Crystal & Space group & Method & Result \\
\hline
Rh3IrIn4 & P4/mmm, tetragonal & r2SCAN meta-GGA & states at the Fermi level per eV per atom of its element (Rh 4d) 0.39; states at the Fermi level per eV per atom of its element (Ir 5d) 0.30; states at the Fermi level per eV per atom of its element (In 5s) 0.019; states at the Fermi level per eV per atom of its element (In 5p) 0.13 \\
PdSc6S4 & Cmcm & r2SCAN meta-GGA & states at the Fermi level per eV per atom of its element (Pd 4d) 0.15; states at the Fermi level per eV per atom of its element (Sc 3d) 0.70; states at the Fermi level per eV per atom of its element (S 3p) 0.062 \\
SrLaMg & I4mm & r2SCAN meta-GGA & states at the Fermi level per eV per atom of its element (Sr 4d) 0.66; states at the Fermi level per eV per atom of its element (La 5d) 1.38; states at the Fermi level per eV per atom of its element (La 4f) 0.090 \\
LaRhPdIn2 & P4/nmm & r2SCAN meta-GGA & states at the Fermi level per eV per atom of its element (La 5d) 0.85; states at the Fermi level per eV per atom of its element (La 4f) 0.086; states at the Fermi level per eV per atom of its element (Pd 4d) 0.20; states at the Fermi level per eV per atom of its element (Rh 4d) 0.34; states at the Fermi level per eV per atom of its element (In 5s) 0.046; states at the Fermi level per eV per atom of its element (In 5p) 0.55 \\
Zr2Rh5InB2 & P4/mbm, tetragonal & r2SCAN meta-GGA & states at the Fermi level per eV per atom of its element (Zr 4d) 0.70; states at the Fermi level per eV per atom of its element (Rh 4d) 0.39; states at the Fermi level per eV per atom of its element (In 5s) 0.031; states at the Fermi level per eV per atom of its element (In 5p) 0.13; states at the Fermi level per eV per atom of its element (B 2p) 0.13 \\
NbMnAl2 & P4/mmm, tetragonal & r2SCAN meta-GGA & states at the Fermi level per eV per atom of its element (Nb 4d) 0.73; states at the Fermi level per eV per atom of its element (Mn 3d) 0.57; states at the Fermi level per eV per atom of its element (Al 3p) 0.14 \\
TiRhPdCu & Pmmm, orthorhombic & r2SCAN meta-GGA & states at the Fermi level per eV per atom of its element (Ti 3d) 0.46; states at the Fermi level per eV per atom of its element (Rh 4d) 0.075; states at the Fermi level per eV per atom of its element (Pd 4d) 0.052; states at the Fermi level per eV per atom of its element (Cu 3d) 0.051 \\
Y3IrGa3Ge2 & P-62m & r2SCAN meta-GGA & states at the Fermi level per eV per atom of its element (Y 4d) 0.39; states at the Fermi level per eV per atom of its element (Ir 5d) 0.16; states at the Fermi level per eV per atom of its element (Ga 4s) 0.013; states at the Fermi level per eV per atom of its element (Ga 4p) 0.12; states at the Fermi level per eV per atom of its element (Ge 4s) 0.013; states at the Fermi level per eV per atom of its element (Ge 4p) 0.077 \\
Co4Si & I4/m & r2SCAN meta-GGA & states at the Fermi level per eV per atom of its element (Co 3d) 0.70; states at the Fermi level per eV per atom of its element (Si 3p) 0.25 \\
La2Cu2Zn & C2/c, monoclinic & r2SCAN meta-GGA & states at the Fermi level per eV per atom of its element (La 5d) 1.34; states at the Fermi level per eV per atom of its element (La 4f) 0.15; states at the Fermi level per eV per atom of its element (Cu 3d) 0.097; states at the Fermi level per eV per atom of its element (Zn 3d) 0.013 \\
Pt3AlB & R-3c, rhombohedral & r2SCAN meta-GGA & states at the Fermi level per eV per atom of its element (Pt 5d) 0.11; states at the Fermi level per eV per atom of its element (Al 3p) 0.10; states at the Fermi level per eV per atom of its element (B 2p) 0.10 \\
Rh4Pt & Immm, orthorhombic & r2SCAN meta-GGA & states at the Fermi level per eV per atom of its element (Rh 4d) 1.37; states at the Fermi level per eV per atom of its element (Pt 5d) 1.02 \\